Q: What does r²SCAN give for P on C's site next to interstitial C in 4H-SiC (P63mc) (remark: P_C–C_i(+3) has rearranged away from the named sites)?
A: The E(+3/+2) - E_VBM is 0.00 eV.

Task: estimate the r²SCAN result for the (011) surface plane of orthorhombic AgYSe2 (P2_12_12_1, no. 19) (Ag-terminated, with Se beneath).
Answer: outward shift δz of outer Ag atoms with respect to mid-slab -1.08 Å

Task: estimate the r²SCAN result for the (11-20) surface plane of LN-type SnZnO3 (O-terminated, with O and O beneath, from the bulk band edges).
Answer: ionization potential 7.77 eV

Q: What does HSE06 give for the (010) surface plane of orthorhombic Ta3LaSr2O11 (Immm, no. 71) (terminated by half a layer of O, with half a layer of O and Sr2LaTa3O3 beneath, from the bulk band edges)?
A: The electron affinity χ is 3.56 eV.

Task: estimate the r2SCAN+rVV10 result for GaUCl6 (C2/m).
Answer: E_exf per unit area 11.1 meV/Å², E_exfoliation 62 meV per atom and ionization potential (IP) of the isolated layer 7.05 eV

Task: estimate the r2SCAN with HSE06 band edges result for lithium on the strontium site in monoclinic Sr5Ge2N6 (C2/c, no. 15) (at (0.16, 0.41, 0.72), Wyckoff 8f) (remark: further charges may be stable).
Answer: number of unpaired electrons in the 0 charge state 1 and number of unpaired electrons in the -1 charge state 0.00

Task: estimate the r²SCAN result for the (001) surface plane of tetragonal Al2Y5Sb (I4/mcm, no. 140) (terminated by 2 Y, with YAl2 beneath).
Answer: WF 3.04 eV

Q: What does HSE06 give for C on O's site next to Si on Hf's site in monoclinic HfO2 (P21/c) (remark: C_O–Si_Hf(+6) has rearranged away from the named sites; C_O–Si_Hf(+6) may not be converged)?
A: The total magnetization for charge state q = +6 is 0 μB.

Task: estimate the r2SCAN+rVV10 with HSE06 band edges result for a vacant fluorine site in trigonal SnB2O3F2 (P31m, no. 157) (at the chemical potential limit most favorable to the defect) (remark: further charges may be stable).
Answer: charge-state +1 formation energy (EF at the VB maximum) -1.91 eV, charge-state 0 formation energy (EF at the VB maximum) 2.35 eV and charge-state -1 formation energy (EF at the VB maximum) 6.20 eV

Task: estimate the r2SCAN+rVV10 result for a random alloy of AgInTeS (I-42d, no. 122).
Answer: mixing enthalpy 21.9 meV per atom, solid-solution interaction parameter W 0.175 eV per shared site, mass per unit volume 5.59 g cm⁻³ and volume expansion relative to Vegard's rule -0.8 %

Task: estimate the r²SCAN result for the (100) surface of sigma-Ta2Al (P42/mnm) (ending in Al over 2 Ta).
Answer: surface energy γ 2.58 J/m²

Task: estimate the r2SCAN with HSE06 band edges result for interstitial Cu in α-KHF2 (I4/mcm).
Answer: number of unpaired electrons in the +2 charge state 1, number of unpaired electrons in the +1 charge state 0.00, number of unpaired electrons in the 0 charge state 1 and number of unpaired electrons in the -1 charge state 0.00

Q: What does r²SCAN give for the (102) surface plane of ZrCuSiAs-type MnLaAsO (MnO-terminated, with As beneath, from the bulk band edges)?
A: The ionization potential is 3.77 eV.

Task: estimate the r²SCAN result for Mg and Nb on each other's sites in trigonal Nb2Mg4O9 (P-3c1, no. 165) (charge: 0).
Answer: close anti-site pair energy 1.82 eV

Q: What does r2SCAN with HSE06 band edges give for O vacancy in BaHf(BO3)2 (R-3c) (remark: further charges may be stable)?
A: The number of unpaired electrons in the +2 charge state is 0.00, the number of unpaired electrons in the 0 charge state is 0.00, the number of unpaired electrons in the -1 charge state is 1 and the number of unpaired electrons in the -2 charge state is 0.00.

Task: estimate the HSE06 result for the (110) surface plane of orthorhombic Mg3Rb4H10 (Cmce, no. 64) (H-terminated, with Mg beneath, from the bulk band edges).
Answer: electron affinity χ 0.46 eV

Task: estimate the HSE06 result for the silicon–vacancy pair (Va_Ge–Si_Ge) in diamond-cubic Ge (remark: shallow levels aren't counted).
Answer: highest charge state in which the defect is stable 0 e and most negative thermodynamically stable charge state -3 e

Q: What does r2SCAN+rVV10 give for the (1-11) surface plane of triclinic C4H8Li2O8 (P-1, no. 2) (terminated by H (out of C2H3), with HO, HO, O, C2H2 (out of C2H3) and H beneath)?
A: The azimuthally averaged tensile surface stress is 0.2 N/m.

Q: What does r2SCAN+U give for the (001) surface plane of orthorhombic V2MgO5 (Cmcm, no. 63) (O-terminated, with V beneath)?
A: The μ_loc (topmost V atoms) is 0.65 μB.

Task: estimate the r2SCAN+rVV10 with HSE06 band edges result for lithium on the calcium site in monoclinic CaB5O8(OH)·H2O (P2_1/c, no. 14) (remark: further charges may be stable).
Answer: 300 K emission peak width (FWHM) for capture of a CBM electron by the 0 charge state 1.26 eV

Q: What does r2SCAN+rVV10 with HSE06 band edges give for zirconium on the samarium site in rhombohedral SmNa3Br6 (R-3, no. 148)?
A: The zero-phonon line (ZPL) for hole capture at q = 0 is 3.31 eV, the lattice relaxation energy for hole capture by the 0 charge state is 0.67 eV, the average phonon energy for hole capture in charge state 0 is 22 meV, the lower limit on the Huang–Rhys factor for hole capture by a center of charge 0 is 30.0, the classical barrier height Eb for nonradiative h⁺ capture at q = 0 is 2.60 eV and the PL band maximum ħω_max for radiative capture of a VBM hole in charge state 0 is 2.64 eV.

Q: What does r2SCAN+U give for the (001) surface plane of monoclinic MnBa2O3 (C2/c, no. 15) (O-terminated, with Ba beneath)?
A: The outward shift δz of outer O atoms with respect to mid-slab is -0.20 Å.

Q: What does r²SCAN give for the (10-10) surface plane of hexagonal Al5Ba3 (P6_3/mmc, no. 194) (terminated by half a layer of Ba, with 2 Al beneath)?
A: The WF is 2.51 eV.

Q: What does DD-RSH-CAM give for chlorine on the sulfur site in monoclinic Cu10Te4S13 (Cm, no. 8) (Wyckoff position 4b at (0.37, 0.37, 0.52)) (remark: further charges may be stable)?
A: The E(0/-1) - E_VBM is 1.07 eV and the E_CBM - E(0/-1) is 0.41 eV.